Computed values

Within DFT-r2SCAN, Hf2Pt2TlSb in I-42d (on the lattice of Hf2Pt2AlSb) is found to have a mean distance to the nearest neighbour of 2.695 Å and a mean distance from the Tl site to its 4 nearest neighbours of 2.764 Å.
Within DFT-r2SCAN, GeTiO₄ in Cmmm, No. 65 (at the lattice parameters of GeSiO₄) is found to have a mean distance to the nearest neighbour of 1.815 Å and a mean distance from the Ti site to its 6 nearest neighbours of 1.862 Å.